Simulation summary

a free-standing (110) film of 4 cation layers cut from α-PbO2-type (Pbcn) SnO2, indexed on a 4.7 × 5.7 × 5.2 Å cell, with 2 HF taken up on each face per 39 Å² cell / one-shot HSE06 on r2SCAN+rVV10 orbitals and geometries (remark: not checked against measurements; sensitive to the arrangement of H; the k-mesh can miss a band edge) / ionisation energy (mean of both faces) 9.84 eV / electron affinity χ (two-surface average) 6.21 eV / calculated VBM–CBM gap (counting any surface states) 3.6 eV
a free-standing (010) film of 2 cation layers cut from polar orthorhombic (Pca21) ZrO2, polar axis c, bare / one-shot HSE06 on r2SCAN+rVV10 orbitals and geometries (remark: this method missed its lab check; it may have no barrier to the lower form; only metastable; the k-mesh can miss a band edge) / ionization energy from the bulk VBM averaged over both surfaces 7.93 eV
t-Hf0.5Zr0.5O2 (101) slab in vacuum (P42/nmc, 6 cation layers), indexed on a 3.6 × 3.6 × 5.2 Å cell, Hf and Zr in alternate planes, bare, doped with 1 Ta for Hf and 1 N for O per 45 Å² cell, dopants in the middle layers / one-shot HSE06 on r2SCAN+rVV10 orbitals and geometries (remark: not checked against measurements; the doped film is only metastable; the k-mesh can miss a band edge) / ionisation energy (mean of both faces) 7.84 eV / electron affinity χ (two-surface average) 2.46 eV / calculated VBM–CBM gap (counting any surface states) 5.4 eV
vacuum-separated HfO2 (001) slab containing 6 cation planes and constructed from the non-centrosymmetric orthorhombic structure (space group Pca2_1), polar axis [001], (1×2) surface cell of 52 Å² with 2 × (OH⁻ adsorbed on the P+ surface, H⁺ on the P− surface) and 1 Be_Hf + 1 V_O, dopants at the slab center / r2SCAN+rVV10 (remark: not checked against measurements; sensitive to the arrangement of H; the k-mesh can miss a band edge) / E_vac − E_VBM at the negative polar surface 7.16 eV / electron affinity of the positive polar surface 2.36 eV / EA (negative polar face) 3.00 eV / calculated VBM–CBM gap (counting any surface states) 4.2 eV
vacuum-separated HfO2 (010) slab containing 6 cation planes and constructed from the non-centrosymmetric orthorhombic structure (space group Pca2_1), polar axis c, 2×1 cell, bare, 2 La for Hf and 1 O vacancy per 53 Å² cell, dopants in the middle layers / r2SCAN+rVV10 (remark: not checked against measurements; includes the doped film's leaving its phase; the k-mesh can miss a band edge) / IE on the side of the slab with the higher vacuum level before doping 6.46 eV / E_vac − E_VBM at the face with the lower vacuum level before doping 8.16 eV / χ at the face whose vacuum level was higher before doping 3.66 eV / χ, face with the lower vacuum level pre-doping 5.36 eV / calculated VBM–CBM gap (counting any surface states) 2.8 eV
free-standing wz-GaN(0001) (bulk space group P6_3mc, thickness of 7 cation layers), 2×2 cell (35 Å²), OH⁻ on the +P face and H⁺ on the −P face, 3 each, 1 In-for-Ga substitution(s) in the outermost cation layer at the +P surface / r2SCAN+rVV10 (remark: not checked against measurements; sensitive to the arrangement of H; the k-mesh can miss a band edge) / IP of the P+ surface 4.93 eV / E_vac − E_VBM at the negative polar surface 3.85 eV / electron affinity of the positive polar surface 3.01 eV / EA (negative polar face) 1.94 eV / calculated VBM–CBM gap (counting any surface states) 1.9 eV
vacuum-separated HfO2 (100) slab containing 6 cation planes and constructed from the non-centrosymmetric orthorhombic structure (space group Pca2_1), spontaneous polarization along c, 1×2 cell, bare surfaces, 1 Hf replaced by Ce per 51 Å² cell, dopants at the slab centre / one-shot HSE06 on r2SCAN+rVV10 orbitals and geometries (remark: not checked against measurements; the k-mesh can miss a band edge) / ionization potential (IP) at the face with the higher vacuum level 8.45 eV / ionisation energy I measured to the lower of the slab's two vacuum levels 8.34 eV / χ (face with higher E_vac) 3.83 eV / χ (surface with lower E_vac) 3.72 eV / calculated VBM–CBM gap (counting any surface states) 4.6 eV
antipolar Pbca HfO2 (011) slab in vacuum (8 cation layers), 6 adsorbed H2O per face per 72 Å² surface unit cell, indices based on a 10.0 × 5.2 × 5.0 Å unit cell / one-shot HSE06 on r2SCAN+rVV10 orbitals and geometries (remark: not checked against measurements; some molecules are loosely bound and turn easily; sensitive to the arrangement of H; the k-mesh can miss a band edge) / ionisation energy (mean of both faces) 6.92 eV / electron affinity χ (two-surface average) 0.80 eV / calculated VBM–CBM gap (counting any surface states) 6.1 eV
t-Hf0.5Zr0.5O2 (101) slab in vacuum (P42/nmc, 6 cation layers), indexed on a 3.6 × 3.6 × 5.2 Å cell, Hf and Zr in alternate planes, bare, doped with 1 La for Hf and 1 F for O per 45 Å² cell, dopants in the middle layers / one-shot HSE06 on r2SCAN+rVV10 orbitals and geometries (remark: not checked against measurements; the doped film is only metastable; the k-mesh can miss a band edge) / ionization potential (IP) at the face with the higher vacuum level 7.88 eV / ionisation energy I measured to the lower of the slab's two vacuum levels 7.70 eV / χ (face with higher E_vac) 2.53 eV / χ (surface with lower E_vac) 2.35 eV / calculated VBM–CBM gap (counting any surface states) 5.3 eV
vacuum-separated Hf0.5Zr0.5O2 (100) slab containing 6 cation planes and constructed from the non-centrosymmetric orthorhombic structure (space group Pca2_1), polar c axis, alternate Hf and Zr layers, 1 × 2 in-plane cell, bare surfaces, 1 Ca-for-Hf substitution and 1 O vacancy per 51 Å² cell, dopants in the next-to-outermost cation plane at the face that had the lower vacuum level before doping / one-shot HSE06 on r2SCAN+rVV10 orbitals and geometries (remark: not checked against measurements; includes a move of the O vacancy to the surface; the k-mesh can miss a band edge) / IE on the side of the slab with the higher vacuum level before doping 8.36 eV / E_vac − E_VBM at the face with the lower vacuum level before doping 8.05 eV / χ at the face whose vacuum level was higher before doping 2.97 eV / χ, face with the lower vacuum level pre-doping 2.67 eV / calculated VBM–CBM gap (counting any surface states) 5.4 eV
a free-standing (10-10) film of 6 cation layers cut from wurtzite (P63mc) GaN, 2×1 cell, bare, doped with 1 Sc for Ga per 33 Å² cell, dopants in the second cation layer / r2SCAN+rVV10 (remark: not checked against measurements; the k-mesh can miss a band edge) / depth of the valence band maximum below the vacuum level of the face near the dopants 5.72 eV / ionisation energy of the far face 5.94 eV / EA (surface nearest the dopants) 3.71 eV / E_vac − E_CBM at the far surface 3.93 eV / calculated VBM–CBM gap (counting any surface states) 2.0 eV